1. (CH3)3CN-covered Si-terminated Mo5Si3(110), 1.01 nm² surface supercell: RPBE//rev-vdW-DF2 (remark: not checked against measurements; the surface itself rearranges; at best metastable in rev-vdW-DF2; a forced packing, past saturation) mean formation energy per adsorbate (6.0 per nm², against CH4(g), NH3(g) and H2(g)) 6.53 eV
2. Ruddlesden-Popper Ba3Ti2O7, stress-free, space group Fmm2, the ideal Ruddlesden-Popper cell's axes a ≤ b: LDA (remark: this method missed its lab check) lattice constant a 3.947 Å, lattice constant b 3.947 Å, lattice constant c 20.956 Å, volume per formula unit 163.25 Å³
3. SiFI2* → SiFI* + I* step on ruthenium/silicon-terminated CsCl-type RuSi(110): optB88-vdW//rev-vdW-DF2 (remark: the same calculation in rev-vdW-DF2 missed its lab check) activation barrier from the adsorbed reactant 0.32 eV
4. t-phase HfO2 (P42/nmc) with 3.12% Ca (cation-site basis) and 1.56% compensating O vacancies (O-site basis), film constrained in plane to the (111) net of the polar phase, biaxially strained by +1%, own lowest-energy orientation, alloy modeled by one Hf31CaO63 SQS: r²SCAN+rVV10 (remark: not checked against measurements; the tetragonal cell is distorted, and is tetragonal only on average) calculated band gap (counting any defect levels) 4.81 eV
5. amorphous In-Zn oxide (In:Zn = 1:3), Zn atom (bonded to 4 O; 3.01 Å from the defect) at an O vacancy holding one H (charge +1; as H on metal; the missing O was bonded to 2 In and 2 Zn; nearest metals Zn at 1.8 Å, In at 2.2 Å, In at 2.4 Å, Zn at 2.6 Å and Zn at 3.0 Å): r2SCAN (remark: such values missed their lab check; a learned potential made the glass; the sign means little, as η is near 1) quadrupole coupling C_Q of ⁶⁷Zn -14.3 MHz, field-gradient asymmetry η 0.91
6. gaseous TaCl3Br2, name: dibromotrichlorotantalum: ωB97X-D3(BJ) smallest Cl-Ta-Cl angle 90 degrees, largest Cl-Ta-Cl angle 180 degrees
7. ScRe2 (space group P6_3/mmc), geometry optimized at the r²SCAN level: HSE06 + Boltzmann transport with a constant mean free path (remark: not checked against measurements) transverse orbital magnetoresistance Δρ/ρ (averaged over three axes, with field times mean free path at 100 T nm) 1.3 %, transverse orbital magnetoresistance Δρ/ρ (averaged over three axes, with field times mean free path at 1000 T nm) 39 %, longitudinal orbital magnetoresistance Δρ/ρ (averaged over three axes, with field times mean free path at 100 T nm) 0.45 %, longitudinal orbital magnetoresistance Δρ/ρ (averaged over three axes, with field times mean free path at 1000 T nm) 9.4 %
8. amorphous Al2O3 with 7.2 OH per nm², Cl atom (bonded to Ga; accepting an H bond from O; one of 3 alike) of intact adsorbed GaCl3, coverage 0.90 per nm²: HSE06 ΔSCF on r²SCAN+rVV10 geometries (remark: its lab check passed, but had no case like this; one small patch, and a learned potential made the glass; the surface is metastable, as it has a lower form; a bond of the surface opens) core-level Cl 2p3/2 binding energy (from the vacuum level of the adsorbate-free surface, calibrated to one measured line) 204.24 eV
9. zinc- and silicon-codoped wurtzite AlN, with 16.7% and 16.7% of cation sites occupied, respectively, zero stress, one Al32Zn8Si8N48 special quasirandom structure (SQS): r²SCAN+rVV10 (remark: this method missed its lab check) optical permittivity perpendicular to c 4.47, optical permittivity along c 4.66
10. gas-phase reaction BiH2(SMe) → BiH + MeSH: ωB97M(2)//PBE0-D3(BJ) (remark: not checked against measurements; spin-orbit coupling is treated only roughly) reaction enthalpy at 298 K 51.2 kJ/mol
11. Ti2CdC (space group P63/mmc), r2SCAN structure: HSE06 + Boltzmann transport with a constant mean free path (remark: the same calculation in r2SCAN missed its lab check; so anisotropic that a polycrystal's value can lie far from the mean) apparent carrier density from the size of the mean Hall coefficient at 295 K 1.24 ×10²² cm⁻³, Hall mobility at 295 K per nm of mean free path 3.45 cm²/(V s)
12. Ti_S(inner) in freestanding 1L TiS3: rev-vdW-DF2 most stable charge with Fermi level in mid gap 1 e
13. CH3NH2 adsorbed on Ni/Si-terminated NiSi(111): rev-vdW-DF2 zero-point energy change on adsorption 0.09 eV, net Bader charge on the adsorbate -0.01 e, work function change on adsorption (one adsorbate per 1.16 nm²) -1.05 eV, highest harmonic wavenumber of the adsorbate 3310 cm-1
14. beta-Si3N4 (space group P6_3/m), zinc-on-silicon substitution (ZnSi), M_tot = 1 μ_B at q = -1, M_tot = 0 μ_B at q = -2: DD-r²SCAN transition level above valence band (-1/-2) 2.08 eV, transition level below conduction band (-1/-2) 4.87 eV
15. gaseous C2F4, name: tetrafluoroethylene: ωB97M-V//ωB97X-D3(BJ) (remark: the ion is at best metastable) adiabatic electron affinity -0.03 eV
16. m-Hf0.5Zr0.5O2 (111) slab in vacuum (P21/c, 2 cation layers), alternating Hf and Zr planes, 4 H2O adsorbed per 49 Å² cell on each surface: HSE06 on r²SCAN+rVV10 geometries (remark: not checked against measurements; sensitive to the arrangement of H; the k-mesh can miss a band edge) ionisation energy (face with the higher vacuum level) 7.30 eV, ionisation energy (face with the lower vacuum level) 7.14 eV, electron affinity (face with the higher vacuum level) 1.46 eV, electron affinity (face with the lower vacuum level) 1.30 eV, calculated band gap (counting any surface states) 5.84 eV
17. adatom of Se on the S face of free-standing Janus 2H-MoSSe monolayer: HSE06 most stable charge with Fermi level in mid gap 0.00 e, only stable charge 0.00 e
18. surface reaction CC(CF3)O_ads → CF3CO_ads + C_ads over Rh(111): harmonic transition-state theory on RPBE//rev-vdW-DF2 log10 of the forward rate constant in s⁻¹ (200 °C) 5.9, log10 of the forward rate constant in s⁻¹ (300 °C) 7.1, log10 of the forward rate constant in s⁻¹ (400 °C) 8.0, log10 of the backward rate constant in s⁻¹ (300 °C, per site at unit coverages) 6.9
19. LaIr3Ge2 (space group P6/mmm), geometry optimized at the r²SCAN level: r²SCAN with spin–orbit coupling product ρλ of resistivity and mean free path (constant mean free path, along a) 40.3 ×10⁻¹⁶ Ω m², product ρλ of resistivity and mean free path (constant mean free path, along c) 9.11 ×10⁻¹⁶ Ω m², product ρλ of resistivity and mean free path (constant mean free path, from the conductivity's mean over directions) 18.8 ×10⁻¹⁶ Ω m²
20. InGaZnO4 (space group P2/m), cobalt-on-gallium substitution (CoGa), ordered cations, ground-state configuration in each charge state: r2SCAN (remark: the spin is unsure; not checked against measurements) transition level above valence band (+1/0) 0.25 eV, pressure coefficient of the transition level's height above the valence band (+1/0) 4 meV/GPa, pressure coefficient of the transition level's depth below the conduction band (+1/0) 16 meV/GPa
21. hydroxylated α-cristobalite SiO2(101) (single silanols, 4.9 OH/nm²), Si atom (in C6H18N3Si; bonded to 3 N, and to O of the surface) of the adsorbed product of the step O-H* + SiH(NMe2)3 → O-Si(NMe2)3* + H2, adsorbate coverage of 0.61 per nm²: r²SCAN+rVV10 (remark: the product may have lower forms) shortest bond length Si-N 1.70 Å, longest bond length Si-N 1.76 Å, bond length Si-O (to the surface) 1.64 Å, height above the adsorbate-free surface's top heavy atom 1.6 Å
22. TaC (space group Fm-3m), randomly distributed S_C substitutional defects, concentration 24% on the carbon sublattice, 12.0 per 100 sites overall: LDA on PBEsol geometries density of states at the Fermi level 0.36 states/(eV atom)
23. gaseous In(NMe2), name: (dimethylamido)indium: B2GP-PLYP-D3(BJ)//ωB97X-D3(BJ) (remark: not checked against measurements) vertical ionization energy 7.40 eV, adiabatic ionization energy 6.87 eV, vertical electron affinity 0.02 eV
24. polar orthorhombic (Pca21) HfO2 with Mg on 6.25% of the cation sites and Ta on 12.5% of the cation sites, stress-free, one quasi-random Hf26Ta4Mg2O64 cell: HSE06 mean static permittivity (at fixed strain) 22.3, static permittivity along the long axis a (at fixed strain) 19.3, static permittivity along b (at fixed strain) 24.2, static permittivity along the polar axis c (at fixed strain) 23.3